Calculated properties

We ran RPBE//r2SCAN+rVV10 on the etch step (*N)2SiF2 + HF(g) + NH3(g) → (*N)SiF3 + *NH + NH3(g) (HF breaking the Si-N back bond, with NH3 as the proton's relay; once the site has reacted with 1 HF) on amorphous Si3N4 with 4.3 F and 4.3 NH per nm² (at the Si that starts bonded to F at 1.58, F at 1.58, N at 1.72 and N at 1.74 Å, whose 1.72 Å bond breaks, 1.16 nm² cell) (remark: not checked against measurements; a lower adsorbed state, with the proton already passed, may exist; one patch of a glass that a learned potential made; one site of one small amorphous model; the surface is metastable, as it has a lower form) and found that its simultaneous adsorption energy of both reactant molecules (below zero when bound) is -0.56 eV. We ran harmonic transition-state theory on RPBE//rev-vdW-DF2 on bond scission in Mo(NH₃)I* to give MoI* and NH₃* on a β-Mo₂N(001) slab terminated by Mo and N atoms and found that its log10 k_fwd (s⁻¹) at 200 °C is 3.4, its log10 k_fwd (s⁻¹) at 300 °C is 5.1 and its log10 k_fwd (s⁻¹) at 400 °C is 6.2. When HF-adsorbed fluorinated m-ZrO₂(-111) (rearranged, with surface F, 3.0 HF/nm²) (1.33 nm² cell) is calculated with r2SCAN+rVV10 (remark: a rebuilt layer, which a real surface needn't reach), the back-bond scission count per cell is 2. We ran LAK on r2SCAN geometries on an O atom (bonded to 1 In, 1 Ga and 2 Zn at 1.90 to 2.30 Å) in amorphous InGaZnO₄ quenched at 3 K/ps (defect-free, quenched sample 3) (remark: such values missed their lab check; a learned potential made the glass) and found that its ¹⁷O quadrupole coupling constant (C_Q) is -3.08 MHz. We ran r2SCAN-D4//ωB97X-D3(BJ) on gaseous ZrH2Cl (name: chlorodihydridozirconium) (remark: not checked against measurements; a ground state's spin is unsure) and found that its anion VDE is 1.32 eV. When an O atom (in CH2O2; bonded to H and C) of reacted HCOOH (inserted into a surface Si-Si bond) on Si(100)-(2×1), with one Cl on each dimer atom (coverage 0.85 per nm²) is calculated with PBEsol ΔSCF on r2SCAN+rVV10 geometries (remark: not checked against measurements; other products may be lower), the O 1s core-electron binding energy shift (ΔCEBE) relative to the O with bonded neighbours H and C in HCOOH vapour is -2.29 eV. When Ga₀.₇₅Sc₀.₂₅N (wurtzite), La content 8.33% of cation sites (stress-free, one quasi-random Ga32Sc12La4N48 cell) is calculated with HSE06 (remark: not checked against measurements), the ε_⊥^S (static, E ⊥ c) is 11.42 and the κ_33 (static, fixed strain) is 14.50. When a C atom (bonded to H, 2 C and Hf; one of 5 alike) of intact adsorbed HfCp(NMe2)3 on Ru(0001), with a quarter layer of O in hcp hollows (2×2) (coverage 0.99 per nm²) is calculated with RPBE ΔSCF on r2SCAN+rVV10 geometries (remark: its lab check passed, but had no case like this), the C 1s core-level binding energy (CLBE, Fermi-level reference, aligned to one measured peak) is 284.56 eV. We ran HISS on H interstitial in 3:1:2 (In:Ga:Zn) amorphous In-Ga-Zn oxide (168-atom sample no. 5, Fermi level at the conduction band minimum, against ½H2) (remark: a learned potential made the glass; not checked against measurements) and found that its lowest defect formation energy over all sites, charge state +1 is -0.70 eV, its formation energy of the charge -1 defect at its most stable site, with only hydrides counted in the -1 state is 0.61 eV and its formation energy E_f at the most favorable site for OH with two neighboring trapped electrons at charge -1 is 0.48 eV. We ran HSE06 on r2SCAN geometries on an O atom (bonded to 1 In and 3 Zn; 3.43 Å from the defect) at an O vacancy (charge 0; the missing O was bonded to 2 In and 1 Ga; nearest metals In at 1.6 Å, Ga at 1.9 Å, In at 2.0 Å, Ga at 3.2 Å and Ga at 3.2 Å) in amorphous multicomponent oxide with In, Ga and Zn cations in a mole ratio of 1:3:2 (remark: such values missed their lab check; a learned potential made the glass) and found that its ¹⁷O quadrupole coupling constant (C_Q) is -3.02 MHz. We ran PBEsol on the band of the O-H stretch of hydrogen-bonded OH bonded to Mo and Si (one mode per cell) at the reacting site before the step O-H* + O-MoCl4* → (O)2MoCl3* + HCl (earlier: MoCl5 binds at O-H and loses Cl as HCl) on amorphous SiO₂ surface carrying 4.1 × 10¹⁴ OH/cm² (1.5 nm² cell) (remark: one small patch, and a learned potential made the glass) and found that its average length of the stretching bonds is 1.017 Å. When the electron-induced breakup of a free Ni(NH₃) molecule into atomic nickel, the NH₃⁺ cation and 2 outgoing electrons is calculated with ωB97M-V//ωB97X-D3(BJ) (remark: not checked against measurements; a ground state's spin is unsure; spin-contaminated), the thermochemical threshold E_th(0 K) is 10.83 eV. When bulk SiGe (F-43m) in which Al substitutes for 6.25% of the Si (N_Al = 1.5×10²¹ cm⁻³) (ordered alloy, periodic array of neutral dopants, at the undoped r2SCAN lattice, no spin-orbit coupling) is calculated with LAK on r2SCAN geometries (remark: the same calculation in HSE06 missed its lab check), the computed band gap change of the undoped host at the same hole concentration in a jellium background is 0.030 eV, the optical effective mass of the undoped host with the same number of holes in a jellium background is 0.365 m₀ and the unscreened plasma energy E_p of the host crystal with the same hole density compensated by jellium instead of dopant ions is 2.35 eV. We ran PBEsol on HSE06 geometries on zinc incorporated on the silicon sublattice in 4H-silicon carbide (P6₃mc) (4H polytype, charge 0, spin 1, on the hexagonal site of Si, about Cs symmetry, nucleus: Si with 4 C at 1.87 to 1.90 Å, 1.87 Å from the atom with the most spin) and found that its net unpaired spin inside the atomic Voronoi polyhedron is 0.010 electrons. We ran HSE06 ΔSCF on r2SCAN+rVV10 geometries on a Si atom (bonded to O and 3 C) of intact adsorbed SiMe3(OEt) on non-crystalline HfO₂ carrying 6.7 OH per nm² of surface (coverage 0.84 per nm²) (remark: not checked against measurements; one small patch, and a learned potential made the glass) and found that its core-level Si 2p3/2 binding-energy shift (relative to Si bonded to O and 3 C in gaseous SiMe3(OEt)) is -0.41 eV. We ran transition-state theory on optB88-vdW//r2SCAN+rVV10 (no better than guessing on published processes) on the initial uptake of RuO4 after the inhibitor butylamine (100 Pa; a layer with a one-molecule gap in each cell wherever it stays) on pristine TiN(100) compared to amorphous Si₃N₄ bearing NH₂ (4.3 nm⁻²) and NH (4.3 nm⁻²) (precursor at 10 Pa) (remark: r2SCAN+rVV10 missed its lab check on sticking probabilities; first steps on ideal surfaces, not a film's selectivity; one patch of a glass that a learned potential made; the limits are for a further step that takes 1 s or no time; the slab has a lower form; this approach missed its lab check on selectivity; uptake on Si3N4 is rough; uptake on TiN(100) is rough) and found that its lower end of the estimated range of log10 of the TiN(100) versus Si₃N₄ uptake-rate ratio at 350 °C is 6.7 and its upper end of the estimated range of log10 of the TiN(100)-to-Si₃N₄ uptake rate ratio at 350 °C is 8.4. When the reaction Ti(CH3CH(CH3)O)* → Ti* + CH3CH(CH3)O* on Al-terminated γ-TiAl(110) is calculated with r2SCAN+rVV10//rev-vdW-DF2 (remark: the same calculation in rev-vdW-DF2 missed its lab check; the energy of spin polarization is rev-vdW-DF2's; the slab's lower magnetic state isn't used), the barrier height from the adsorbed reactant to the transition state is 1.18 eV. When a C atom (bonded to 2 C and O, and to Ni of the surface) of intact adsorbed hexafluoroacetylacetone (enol) on bare (010) surface of NiSi (space group Pnma, b < a and b < c) (coverage 0.89 per nm²) is calculated with r2SCAN ΔSCF on r2SCAN+rVV10 geometries (remark: its lab check passed, but had no case like this; the thin slab distorts; the surface is metastable, as it has a lower form), the C 1s core-level binding energy (CLBE, Fermi-level reference, aligned to one measured peak) is 286.20 eV. When hydrogen at an interstitial site in molybdenum (in the lowest form on its migration path) is calculated with PBEsol (remark: this method missed its lab check), the Ω_rel is 2.9 Å³. We ran ωB97X-D3(BJ) on the pre-reaction complex of the gas-phase ligand exchange AlF₃ + SiH₃N(CH₃)₂ → Al(N(CH₃)₂)F₂ + SiH₃F (singlet) and found that its Al–F distance (bond broken in the reaction) is 1.67 Å, its Mayer bond index of the Al-F bond that the reaction cleaves is 1.04, its Si–N distance (bond broken in the reaction) is 1.80 Å, its Mayer bond index of the Si-N bond that the reaction cleaves is 0.89, its r(Al–N) for the bond made in the reaction is 1.98 Å and its Mayer bond order of the new Al–N bond made by the reaction is 0.59. When the splitting of adsorbed C2 into 2 adsorbed carbon atoms on the silicon-terminated (110) face of Mo₃Si is calculated with r2SCAN+rVV10//rev-vdW-DF2 (remark: not checked against measurements), the reaction energy with each species adsorbed separately is 1.55 eV. When SF₆ on the unpassivated (111) face of bixbyite-phase Y₂O₃ (coverage 0.52 per nm², intact) is calculated with ωB97M-V//r2SCAN+rVV10 (remark: not checked against measurements; at best metastable, as a reacted form is lower in r2SCAN+rVV10), the adsorption energy (negative if bound) is -0.46 eV. When a cluster of 3 Ag atoms on adsorbate-free Ge(100) in the p(2×2) buckled-dimer reconstruction (lowest form found, unreacted with the surface) is calculated with rev-vdW-DF2 (remark: the same calculation in r2SCAN+rVV10 missed its lab check; may include a change of the surface itself; an atom lies within the surface), the energy cost of splitting off one atom as an isolated adatom is 0.55 eV. When RhCl(PF₃)(ads) on CN-precovered Rh(111) with a CN areal density of 2.0 × 10^14 cm⁻² (1.01 nm² cell) is calculated with rev-vdW-DF2, the q_ads (Bader) is 0.24 e, the work function shift upon adsorption is -0.27 eV and the highest unscaled harmonic adsorbate frequency ω_max is 850 cm⁻¹.